Simulation summary

With r2SCAN on HSE06 geometries, we obtain for the Au_Si-N_Si associate in Si (charge 0, spin 1, about C3v symmetry, nucleus: Si with 4 Si at 2.35 to 2.36 Å, 5.92 Å from the atom with the most spin, mean of 6 alike) (remark: the ground state is unsure; the isotropic part lacks core polarization) a ²⁹Si isotropic hyperfine coupling constant of -13.4 MHz and an axial spin-dipolar term b of the ²⁹Si A-tensor (A∥ = a_iso + 2b) of -2.24 MHz.